Simulation summary

amorphous In-Ga-Zn oxide (In:Ga:Zn = 4:1:1), hydroxyl's O at interstitial H (charge +1) | r²SCAN with half a core hole (remark: such values missed their lab check; a learned potential made the glass; some sites aren't minima in HSE06; some sites include a lasting rearrangement of the glass) | first-moment (centroid) shift ΔE of the O K-edge absorption versus the same atom in the defect-free host, mean for 30 sites: 1.46 eV | change in centroid energy of an atom's O K-edge absorption on introducing the defect, lowest of 30 sites: 1.05 eV | defect-induced shift of the O K-edge XAS centroid for the same atom (highest of 30 sites): 1.80 eV | SD (1σ) of the shift in O K-edge XANES centroid energy over 30 sites: 0.19 eV | O K-edge XANES centre-of-gravity shift relative to the defect-free host at the same atom, averaged over the 4 sites coordinated by 2 In: 1.51 eV | defect-induced shift of the O K-edge XANES centroid for the same atom (mean of the 4 sites with 2 In + 1 Ga coordination): 1.51 eV